When the reaction Al(C2H5)F* → AlF* + C2H5* on Al-terminated D023-ZrAl3(110) is calculated with rev-vdW-DF2, the Al-C distance in the transition state (breaking bond) is 2.53 Å, the magnitude of the transition state's imaginary frequency (rigid slab) is 65 cm-1, the net Bader charge on the adsorbate in the transition state is -0.80 e and the zero-point correction to the forward barrier is -0.03 eV.
When *Al(CH3)3Cl → *Al(CH3)2Cl + *CH3 on the Al-terminated (100) facet of NiAl is calculated with rev-vdW-DF2, the Al-C distance in the transition state (breaking bond) is 2.36 Å, the magnitude of the transition state's imaginary frequency (rigid slab) is 35 cm-1, the net Bader charge on the adsorbate in the transition state is -1.21 e and the zero-point correction to the forward barrier is -0.01 eV.